r²SCAN predicts that tetragonal C2MoZr2 [#127] has a calculated band-gap energy of 0.00 eV.
r²SCAN gives triclinic In3Sb2Sc3Se4 [#2] an atomic volume of 26.3 A^3/atom.
r²SCAN predicts that orthorhombic GeTa [#71] has a vt (polycrystal) of 2.603 km/s and an elastic-constant Debye temperature TD of 334.0 K.
r²SCAN predicts that tetragonal ordered Hf0.25Ti0.75O2 [#89] has a calculated smallest direct gap of 2.614 eV.